Compound  System  Theory  Wiberg bond order between the central Zr and the leaving O
the transition state in the aqueous cleavage of the Zr-O bond of Zr(OH)3-OZr(OH)3 (a cluster model of ZrO2) by acid hydrolysis with H3O⁺  3 further explicit waters, etchant at 1 mol/L, hydrolysis; at this point: Zr-O breaks  ωB97M-V/SMD//B3LYP-D4  0.06